Simulation summary

compound; symmetry; functional; remark; result
monoclinic Pr2CuFeO6; P21/c; Boltzmann equation in the hybrid HSE06; without scattering by spins; "ratio of the best direction's lattice thermal conductivity to the worst's at 300 K by the Boltzmann equation in HSE06 1.33; lattice thermal conductivity in its worst direction at 300 K by the Boltzmann equation in HSE06 4.62 W/(m K); mean lattice thermal conductivity in HSE06 at 300 K 5.6 W/(m K)"
tetragonal GeSiO4; I-4; Boltzmann equation in the hybrid HSE06; -; "ratio of the best direction's lattice thermal conductivity to the worst's at 300 K by the Boltzmann equation in HSE06 1.39; lattice thermal conductivity in its worst direction at 300 K by the Boltzmann equation in HSE06 8.42 W/(m K); mean width of the phonons, as a share of their frequency, in HSE06 at 300 K 2.0 %; mean lattice thermal conductivity at 300 K by the Boltzmann equation in HSE06 10.63 W/(m K)"
HfV2O6; C2/m; Boltzmann equation in the hybrid HSE06; without scattering by spins; "ratio of the best direction's lattice thermal conductivity to the worst's at 300 K by the Boltzmann equation in HSE06 1.72; lattice thermal conductivity in its worst direction at 300 K by the Boltzmann equation in HSE06 5.90 W/(m K); mean lattice thermal conductivity at 300 K by the Boltzmann equation in HSE06 8.01 W/(m K)"
tetragonal NiAsO4; I41md; Boltzmann equation in the hybrid HSE06; without scattering by spins; "ratio of the best direction's lattice thermal conductivity to the worst's at 300 K by the Boltzmann equation in HSE06 2.91; lattice thermal conductivity in its worst direction at 300 K by the Boltzmann equation in HSE06 6.67 W/(m K); mean lattice thermal conductivity in HSE06 at 300 K 10.92 W/(m K)"
monoclinic Sc4GeTe4; C2/m; Boltzmann equation in the hybrid HSE06; without scattering by electrons; "ratio of the best direction's lattice thermal conductivity to the worst's at 300 K by the Boltzmann equation in HSE06 1.60; lattice thermal conductivity in its worst direction at 300 K by the Boltzmann equation in HSE06 3.56 W/(m K); mean lattice thermal conductivity in HSE06 at 300 K 4.3 W/(m K)"
monoclinic TlMn2S4; P2/m; Boltzmann equation in the hybrid HSE06; "without scattering by electrons or spins, k-mesh untested; metallic, and in good metals electrons carry most of the heat; the lattice part leaves out scattering by electrons, so may be too high"; "ratio of the best direction's lattice thermal conductivity to the worst's at 300 K by the Boltzmann equation in HSE06 14.63; lattice thermal conductivity in its worst direction at 300 K by the Boltzmann equation in HSE06 0.25 W/(m K); mean lattice thermal conductivity at 300 K by the Boltzmann equation in HSE06 1.85 W/(m K); mean lattice thermal conductivity in HSE06 at 300 K in grains of 50 nm 1.6 W/(m K)"
rhombohedral MgNi4O8; R-3m; Boltzmann equation in the hybrid HSE06; without scattering by spins; "ratio of the best direction's lattice thermal conductivity to the worst's at 300 K by the Boltzmann equation in HSE06 4.96; lattice thermal conductivity in its worst direction at 300 K by the Boltzmann equation in HSE06 8.44 W/(m K); mean lattice thermal conductivity in HSE06 at 300 K 30.7 W/(m K)"
orthorhombic Cu3ScO6; Cmmm; Boltzmann equation in the hybrid HSE06; without scattering by spins, k-mesh untested; "ratio of the best direction's lattice thermal conductivity to the worst's at 300 K by the Boltzmann equation in HSE06 1.14; lattice thermal conductivity in its worst direction at 300 K by the Boltzmann equation in HSE06 9.89 W/(m K); mean lattice thermal conductivity at 300 K by the Boltzmann equation in HSE06 10.69 W/(m K)"
Mn2GeO6; P-31m; Boltzmann equation in the hybrid HSE06; without scattering by spins; "ratio of the best direction's lattice thermal conductivity to the worst's at 300 K by the Boltzmann equation in HSE06 1.07; lattice thermal conductivity in its worst direction at 300 K by the Boltzmann equation in HSE06 27.36 W/(m K); mean lattice thermal conductivity in HSE06 at 300 K 27.96 W/(m K)"
stannite Cu2ZnGeS4; -; Boltzmann equation in the hybrid HSE06; -; "ratio of the best direction's lattice thermal conductivity to the worst's at 300 K by the Boltzmann equation in HSE06 1.13; lattice thermal conductivity in its worst direction at 300 K by the Boltzmann equation in HSE06 7.38 W/(m K); mean width of the phonons, as a share of their frequency, in HSE06 at 300 K 2.9 %; mean lattice thermal conductivity at 300 K by the Boltzmann equation in HSE06 8.02 W/(m K)"
TlBa2FeO5; Cmc21; Boltzmann equation in the hybrid HSE06; without scattering by spins; "ratio of the best direction's lattice thermal conductivity to the worst's at 300 K by the Boltzmann equation in HSE06 2.85; lattice thermal conductivity in its worst direction at 300 K by the Boltzmann equation in HSE06 0.99 W/(m K); mean lattice thermal conductivity in HSE06 at 300 K 1.65 W/(m K)"
monoclinic Ca3MnO4; C2/m; Boltzmann equation in the hybrid HSE06; without scattering by spins; "ratio of the best direction's lattice thermal conductivity to the worst's at 300 K by the Boltzmann equation in HSE06 1.38; lattice thermal conductivity in HSE06 at 300 K in the worst direction 3.73 W/(m K); mean lattice thermal conductivity at 300 K by the Boltzmann equation in HSE06 4.33 W/(m K)"